Within PBEsol, an SnS-type monolayer of SnS (at +2% strain along the zigzag axis with the other axis held, uniform polarization reversal at fixed lattice) (remark: not checked against measurements; rough) is found to have a barrier out of a deeper well on the path of 4.00 meV per 4-atom cell.